DFT results

Compound; Symmetry; Method; Result
C₄H₆N₁₄Ni; P1̄; r2SCAN+rVV10; "E_hull 362 meV per atom; cohesive energy (E_coh) 4.47 eV atom⁻¹; crystal density 2.10 g cm⁻³"
Mo₂EuLiO₈; P2/c; r2SCAN; "mean net atomic charge of Li from Bader analysis 0.92 e; mean net atomic charge of Eu from Bader analysis 2.20 e; mean net atomic charge of Mo from Bader analysis 2.82 e; mean net atomic charge of O from Bader analysis -1.09 e"